Crystal & Functional & Remark & Result \\
\hline
surface decomposition of SiCl$_3$F* to SiCl$_2$F* + Cl* on the Si termination of tetragonal-phase WSi$_2$(112) & rev-vdW-DF2 & DFT didn't follow the whole path; the saddle is mainly another motion than the bond's breaking & silicon-chlorine distance in the activated complex (bond being broken) 2.22 Å; imaginary frequency of the transition state (magnitude, rigid slab) 40 cm-1; q$_{Bader}$(ads) at the TS -0.54 e; zero-point energy correction to the forward activation energy -0.03 eV \\
SiCl$_2$F$_2$(a) → SiClF$_2$(a) + Cl(a) on the Si-terminated (111) face of CoSi$_2$ & rev-vdW-DF2 & - & silicon-chlorine distance in the activated complex (bond being broken) 2.21 Å; imaginary frequency of the transition state (magnitude, rigid slab) 121 cm-1; q$_{Bader}$(ads) at the TS -0.21 e; zero-point energy correction to the forward activation energy -0.03 eV \\
the reaction SiCl4* → SiCl3* + Cl* on Ni/Si-terminated NiSi(010) (axes b < a < c) & rev-vdW-DF2 & - & silicon-chlorine distance in the activated complex (bond being broken) 2.15 Å; imaginary frequency of the transition state (magnitude, rigid slab) 112 cm-1; q$_{Bader}$(ads) at the TS -0.22 e; zero-point energy correction to the forward activation energy -0.02 eV \\
SiClF$_2$(a) → SiF$_2$(a) + Cl(a) on the Si-terminated (10$\bar{1}$2) face of NbSi$_2$ & rev-vdW-DF2 & - & silicon-chlorine distance in the activated complex (bond being broken) 2.45 Å; imaginary frequency of the transition state (magnitude, rigid slab) 57 cm-1; q$_{Bader}$(ads) at the TS -0.64 e; zero-point energy correction to the forward activation energy -0.01 eV \\
the reaction SiCl4* → SiCl3* + Cl* on Cu(111) & rev-vdW-DF2 & - & silicon-chlorine distance in the activated complex (bond being broken) 2.14 Å; imaginary frequency of the transition state (magnitude, rigid slab) 127 cm-1; q$_{Bader}$(ads) at the TS -0.29 e; zero-point energy correction to the forward activation energy -0.04 eV \\
bond scission of adsorbed SiCl(CH$_3$)$_2$ that gives Si(CH$_3$)$_2$* and Cl* on cobalt (0001) & rev-vdW-DF2 & - & silicon-chlorine distance in the activated complex (bond being broken) 2.33 Å; imaginary frequency of the transition state (magnitude, rigid slab) 24 cm-1; q$_{Bader}$(ads) at the TS -0.06 e; zero-point energy correction to the forward activation energy -0.01 eV \\
the reaction SiCl2N(CH3)2* → SiClN(CH3)2* + Cl* on Si-terminated PtSi(011) (axes b < a < c) & rev-vdW-DF2 & - & silicon-chlorine distance in the activated complex (bond being broken) 3.02 Å; imaginary frequency of the transition state (magnitude, rigid slab) 96 cm-1; q$_{Bader}$(ads) at the TS -0.41 e; zero-point energy correction to the forward activation energy -0.04 eV \\
SiH$_2$Cl* -> SiH$_2$* + Cl* on δ-Ni$_2$Si(100) with Ni termination, in the b < a < c setting & rev-vdW-DF2 & - & silicon-chlorine distance in the activated complex (bond being broken) 2.62 Å; imaginary frequency of the transition state (magnitude, rigid slab) 91 cm-1; q$_{Bader}$(ads) at the TS -0.02 e; zero-point energy correction to the forward activation energy -0.01 eV \\
elementary step SiClCH2CHCH2* → SiCH2CHCH2* + Cl* on the Si-terminated (011) surface of MnP-type RhSi (axes b < a < c) & rev-vdW-DF2 & - & silicon-chlorine distance in the activated complex (bond being broken) 3.37 Å; imaginary frequency of the transition state (magnitude, rigid slab) 96 cm-1; q$_{Bader}$(ads) at the TS -0.35 e; zero-point energy correction to the forward activation energy -0.02 eV \\
reaction cyclo[CH(SiCl3)CHCHCHCH]* → cyclo[CH(SiCl2)CHCHCHCH]* + Cl* on Si-terminated hexagonal MoSi2(10-11) & rev-vdW-DF2 & the barrier may be too low, as DFT didn't follow the whole path & silicon-chlorine distance in the activated complex (bond being broken) 3.00 Å; imaginary frequency of the transition state (magnitude, rigid slab) 50 cm-1; q$_{Bader}$(ads) at the TS -1.70 e; zero-point energy correction to the forward activation energy -0.04 eV \\
SiClF$_3$* → SiF$_3$* + Cl* on the Si-terminated C54-TiSi$_2$(111) surface & rev-vdW-DF2 & - & silicon-chlorine distance in the activated complex (bond being broken) 2.28 Å; imaginary frequency of the transition state (magnitude, rigid slab) 76 cm-1; q$_{Bader}$(ads) at the TS -0.43 e; zero-point energy correction to the forward activation energy -0.03 eV \\
Cl abstraction from adsorbed SiCl$_2$OC(CH$_3$)(CHC(CH$_3$)(O)), giving SiClOC(CH$_3$)(CHC(CH$_3$)(O))* + Cl*, on Si-terminated NiSi$_2$(111) & rev-vdW-DF2 & - & silicon-chlorine distance in the activated complex (bond being broken) 2.42 Å; imaginary frequency of the transition state (magnitude, rigid slab) 48 cm-1; q$_{Bader}$(ads) at the TS -1.64 e; zero-point energy correction to the forward activation energy -0.02 eV \\
bond scission of adsorbed SiCl$_3$ that gives SiCl$_2$* and Cl* on nickel (111) & rev-vdW-DF2 & - & silicon-chlorine distance in the activated complex (bond being broken) 2.41 Å; imaginary frequency of the transition state (magnitude, rigid slab) 46 cm-1; q$_{Bader}$(ads) at the TS -0.20 e; zero-point energy correction to the forward activation energy -0.01 eV \\
the reaction SiCl2CH2CHCH2* → SiClCH2CHCH2* + Cl* on Co/Si-terminated CoSi(100) & rev-vdW-DF2 & - & silicon-chlorine distance in the activated complex (bond being broken) 2.74 Å; imaginary frequency of the transition state (magnitude, rigid slab) 91 cm-1; q$_{Bader}$(ads) at the TS -0.37 e; zero-point energy correction to the forward activation energy -0.01 eV \\
reaction SiCl* → Cl* + Si* on Si/Ti-terminated Ti5Si3(0001) & rev-vdW-DF2 & the program warned about an electronic state; the barrier may be too low, as DFT didn't follow the whole path & silicon-chlorine distance in the activated complex (bond being broken) 2.59 Å; imaginary frequency of the transition state (magnitude, rigid slab) 56 cm-1; zero-point energy correction to the forward activation energy -0.01 eV \\
SiCl$_2$F$_2$(a) → SiClF$_2$(a) + Cl(a) on the Si-terminated (110) face of Mo$_3$Si & rev-vdW-DF2 & DFT didn't follow the whole path & silicon-chlorine distance in the activated complex (bond being broken) 2.13 Å; imaginary frequency of the transition state (magnitude, rigid slab) 86 cm-1; q$_{Bader}$(ads) at the TS -0.28 e; zero-point energy correction to the forward activation energy -0.02 eV \\